First-principles data

SrAl2NbO6 in I-42m | SevenNet-0 (machine-learned potential) | ΔE$_f$: -2.71 eV per atom
InGaSe2 in I222 | MS2 (remark: doubtful: it includes the strain energy of another functional's geometry) | ΔE$_f$: -0.41 eV per atom
ordered Ti$_{0.5}$Zr$_{0.5}$O$_2$ in No. 65 | PW91 | ΔE$_f$: -3.30 eV per atom [experiment: ZrTiO4 (Pbcn): formation enthalpy -2024.1 kJ/mol (298 K)]
AsSbSe$_2$Te in No. 10 | rev-vdW-DF2 | ΔE$_f$: -0.11 eV per atom
Mg$_3$Hg$_3$S$_4$Se$_2$ in No. 8 | SevenNet-l3i5 (machine-learned potential) | ΔE$_f$: -0.65 eV per atom
ZrMoWTiO8 in Pm | AM05 | ΔE$_f$: -2.47 eV per atom
CaSnH$_4$ in No. 187 | PET-MAD-S 1.6 (machine-learned potential) (remark: doubtful: it relaxed to a cell whose proportions differ from the given one's by over 8%) | ΔE$_f$: 0.07 eV per atom
Cd$_3$CTe in No. 47 | RPBE | ΔE$_f$: 0.50 eV per atom
ordered CrP$_{0.5}$As$_{0.5}$ in No. 31 | MACE-MPA-0 (machine-learned potential) | ΔE$_f$: -0.35 eV per atom
RbTaO$_3$ in No. 38 | DFT (LDA) | ΔE$_f$: -2.95 eV per atom
BaNiAs in No. 198 | DFT-PBE | ΔE$_f$: -0.75 eV per atom
Rb4PtNiH4 in P4/mmm | DFT-PBE (remark: doubtful: it includes the strain energy of another functional's geometry) | ΔE$_f$: -0.10 eV per atom
ordered Sn$_{0.25}$Ge$_{0.125}$Si$_{0.625}$ in No. 35 | PET-OMat-S (machine-learned potential) | ΔE$_f$: 0.12 eV per atom
Cr$_2$Au in No. 139 | SevenNet-l3i5 (machine-learned potential) | ΔE$_f$: 0.11 eV per atom
SiTa in I-4m2 | r2SCAN+rVV10 (remark: doubtful: it includes the strain energy of another functional's geometry) | ΔE$_f$: 0.17 eV per atom
Ca$_2$BiTaO$_6$ in No. 87 | SevenNet-l3i5 (machine-learned potential) | ΔE$_f$: -2.45 eV per atom
chalcopyrite ZnGeAs$_2$ | PBE+D3(BJ) | ΔE$_f$: -0.12 eV per atom [experiment: formation enthalpy -73.2 kJ/mol]
Ba2BiTaO6 in Pmm2 | r2SCAN+rVV10 | ΔE$_f$: -2.73 eV per atom
ordered WSe$_{0.5}$Te$_{1.5}$ in No. 187, P3m1 site ordering, fraction of unlike pairs = 0% | rVV10 | ΔE$_f$: -0.07 eV per atom
TaPt$_3$S$_6$Se$_2$ in No. 10 | r2SCAN+rVV10 (remark: doubtful: it includes the strain energy of another functional's geometry) | ΔE$_f$: -0.61 eV per atom
LuNiSi in No. 62 | DFT-PBE | ΔE$_f$: -0.86 eV per atom
Hf$_2$Pd in No. 139 | RPBE | ΔE$_f$: -0.51 eV per atom
ordered Na$_{0.5}$Li$_{0.5}$YS$_2$ in No. 8 | DFT (LDA) (remark: doubtful: it includes the strain energy of another functional's geometry) | ΔE$_f$: -1.96 eV per atom
Pb$_2$SbAuTe$_5$ in No. 156 | SCAN (remark: doubtful: it includes the strain energy of another functional's geometry) | ΔE$_f$: -0.16 eV per atom
ordered SrHf$_{0.5}$Zr$_{0.5}$O$_3$ in No. 38 | MACE-MPA-0+D3(BJ) (machine-learned potential) | ΔE$_f$: -3.52 eV per atom
ZrF4 in Ccce | PBE+D3(BJ) | ΔE$_f$: -3.65 eV per atom [experiment: ZrF4 (monoclinic, C2/c): formation enthalpy -1911.3 kJ/mol, or -3.9619 eV/atom (298 K)]
PbCu$_2$S$_2$ in No. 139 | PET-OMat-S (machine-learned potential) | ΔE$_f$: -0.25 eV per atom
CuTa in Pm-3m | DFT-PBEsol | ΔE$_f$: 0.19 eV per atom
Ba$_2$PbHfO$_6$ in No. 123 | DFT-PBE | ΔE$_f$: -2.52 eV per atom
Sc5InN6 in C2/m | r2SCAN+rVV10 (remark: doubtful: it includes the strain energy of another functional's geometry) | ΔE$_f$: -1.90 eV per atom
Ga$_5$AlN$_6$ in No. 8 | DFT (LDA) (remark: doubtful: it includes the strain energy of another functional's geometry) | ΔE$_f$: -0.87 eV per atom
InCrBr$_3$ in No. 14 | DFT-PBEsol | ΔE$_f$: -0.71 eV per atom